Computed values

Crystal; Space group; System; Functional; Remark; Result; experiment
NaAgIrCl6; P-31c; -; r2SCAN meta-GGA; -; "magnitude of m_s(Ir) with SOC 0.10 μ_B; net μ_spin (SOC) 0.25 μB per formula unit"; -
barium zinc niobium oxide Ba3ZnNb2O9; P-3m1; V_Nb, in the growth that favours it most; r2SCAN with HSE06 band edges; -; charge-state -5 formation energy (E_F at the VB maximum) 14.67 eV; -
Zn4B6O12S; I-43m; hole-type charge carriers; HSE06 with spin–orbit coupling; -; "maximum PF/τ at 300 K 23 ×10¹⁰ W/(m K² s); maximum PF/τ at 600 K 31 ×10¹⁰ W/(m K² s); maximum PF/τ at 900 K 32 ×10¹⁰ W/(m K² s)"; -
Ni2FeSe6; C2/m; -; r2SCAN+rVV10; -; "N_3d(E_F) of Ni in states/(eV·Ni atom) 0.16; N_3d(E_F) of Fe in states/(eV·Fe atom) 0.70; N_4p(E_F) of Se in states/(eV·Se atom) 0.23"; -
Mn3TeS8; R-3m; -; r2SCAN with spin–orbit coupling; -; "MCA constant -0.049 MJ/m³; magnetocrystalline anisotropy energy -0.025 meV per magnetic atom"; -
Zn2Sn2Sb3P; C2; -; HSE06 with spin–orbit coupling; -; intrinsic thermopower along the most conductive direction at 300 K 15 uV/K; -
cubic InAs(100)/cubic AlSb(100) interface, lattice match 2; -; -; r2SCAN+rVV10 with dielectric-dependent hybrid r2SCAN band edges; -; ΔE_v (InAs relative to AlSb) -0.09 eV; the interface of InAs with AlSb: valence band offset = 0.11 eV (AlSb's edge is the higher, 300 K)
Sm2O2(CN2); P-3m1; O_N, in the growth that favours it most; r2SCAN with HSE06 band edges; -; charge-state +1 formation energy (E_F at the VB maximum) -0.57 eV; -
strontium zinc tantalum oxide Sr3ZnTa2O9; P-3m1; hole-type charge carriers; HSE06 with spin–orbit coupling; -; "maximum PF/τ at 300 K 55 ×10¹⁰ W/(m K² s); maximum PF/τ at 600 K 97 ×10¹⁰ W/(m K² s); maximum PF/τ at 900 K 110 ×10¹⁰ W/(m K² s)"; -
Hg2(H4TeO6)(H6TeO6)·2H2O; P-1; -; r2SCAN+rVV10; -; "principal component of the electric field gradient at the mercury site -55.4 ×10²¹ V/m²; η_Q(Hg) 0.28; Hg quadrupolar coupling magnitude 518 MHz; Hg NQR frequency ν_NQR (highest line) 263 MHz"; -
ZrTi3Fe2; P4/mmm; -; r2SCAN meta-GGA; -; magnon band width 470 meV; -
Mn2PaNbO8; P1; -; r2SCAN+U; -; magnetic moment 0.00 μ_B/atom; -
Ni-Pd-Pt compound Ni4Pd3Pt2; C2/m; -; r2SCAN meta-GGA; -; "principal component of the electric field gradient at the platinum site 4.14 ×10²¹ V/m²; η_Q(Pt) 0.46"; -
K2LiCoH6; P-3m1; at 300 K; r2SCAN meta-GGA; -; heat-capacity-weighted anharmonic linewidth (% of frequency) 2.3; -
ordered Mg0.2Cd0.8Te; R3m; hole-type charge carriers; r2SCAN with spin–orbit coupling; -; peak thermoelectric power factor per relaxation time at 600 K for a thermopower magnitude of 100 μV/K or more 11 ×10¹⁰ W/(m K² s); -
titanium niobium oxide TiNb2O7; Cm; -; r2SCAN with spin–orbit coupling; The holes are so heavy that they may hop rather than move in bands, which the calculation assumes; intrinsic electrical conductivity divided by the relaxation time at 900 K 8.4e-05 ×10¹⁸ per Ω m s; -